DFT results

Compound & Symmetry & System & Theory & Theoretical smallest valence-to-conduction band gap at the same k-point [eV] \\
\hline
O4 Si1 Sn1 & No. 5 & +2% [100] uniaxial strain, lateral dimensions fixed & HSE06@PBE & 4.663 \\
tetragonal PbTiO3 & No. 99 & - & GW (G0W0 from PBE) & 4.541 \\